Calculated properties

Rh2Ta in Cmcm, no. 63, (010) facet, 11.9-Å-thick slab / r2SCAN+D3(BJ)-ATM+SOC / E_vac − EF: 4.7 eV
CoHf2N2 in I4/mmm, no. 139, (001) facet, 5.8-Å-thick slab / hybrid DFT (HSE06) (remark: doubtful) / E_vac − EF: 3.5 eV
Co2Sc7S2 in Imm2, no. 44, (010) facet, 6.8-Å-thick slab / DFT (r2SCAN) / E_vac − EF: 3.9 eV
Zn6TaTi2 in P6/mmm, no. 191, (10-10) facet, 18.9-Å-thick slab / DFT (r2SCAN) / E_vac − EF: 4.8 eV